Calculated properties

DFT (r2SCAN) predicts that Ca4Nb2O9 (P21/c) has a minimum Nb–O interatomic distance of 1.90 Å and a minimum Ca–O interatomic distance of 2.26 Å.
DFT (r2SCAN) gives YbCuAl2 (R-3m) a minimum Cu–Al interatomic distance of 2.52 Å, a minimum Yb–Cu interatomic distance of 3.13 Å and a minimum Yb–Al interatomic distance of 3.15 Å.